Simulation summary

| Compound | Space group | Case | Theory | Remark | Result | measured |
|---|---|---|---|---|---|---|
| zircon-type YAsO₄ | I4₁/amd | - | PBEsol | doubtful: it includes the strain energy of another functional's geometry | formation energy from the elements -2.42 eV/atom | - |
| InGa₂N₃ | P6₃mc | - | PET-OMat-S (machine-learned potential) | - | formation energy from the elements -0.27 eV/atom | - |
| WMoZn₁₂ | R3̄m | (0001) biaxial strain, ε_∥ = -4.5%, ε_⊥ = 0 | PW91 | - | largest local magnetic moment (spin contribution) 0.152 μ_B; E(ε) − E(0) 66.86 meV/atom; direction-averaged in-plane stress σ_ip (positive for tension) -15.91 GPa | - |
| Si₅GeN₈ | Pm | (001) biaxial strain, ε = +0.75% | PBE | - | atomic volume 11.0 Å³ per atom | - |
| In₆Al₂N₇As | Cm | - | r2SCAN | - | N(E) within ~0.4 eV of E_F 0.052 states/eV per atom | - |
| BaSrTi₂O₆ | R3m | - | PBEsol | - | lattice constant a 5.584 angstrom; length of lattice vector c 13.71 angstrom; mass density 5.605 g/cm3; mean nearest-neighbour distance 2.063 angstrom; distance from titanium to the closest atom in its first coordination shell 1.897 angstrom; longest Ti–neighbour distance in the first coordination sphere 2.061 angstrom | - |
| In2Al3BN6 | P3m1 | - | PBE | doubtful: the gap is so narrow that the bands may be inverted | m_h* (harmonic average over directions) 0.530 m0 | - |
| Cu7Zn | P2/m | +0.8% biaxial strain in the (001) plane | PBE+D3(BJ) | doubtful: it includes the strain energy of another functional's geometry | E(ε) − E(0) 6.720 meV/atom | - |
| SnSiGe2 | R3m | - | PBE | - | energy per atom referenced to the P3m1-ordered phase with 17% unlike pairs 1.235 meV/atom | - |
| GeSiCSn | Pmm2 | - | PBE | - | atomic volume 18.5 Å³ per atom | - |
| PtPbSTe | R3m | - | PBE | - | calculated energy gap 0.00 eV | - |
| wurtzite BeO | P63mc | +3.38% shear strain between [0001] and [11-20] | PBEsol | - | low-frequency dielectric constant 7.1 | unstrained BeO (P63mc): static permittivity 6.8 (99.5% BeO ceramic) |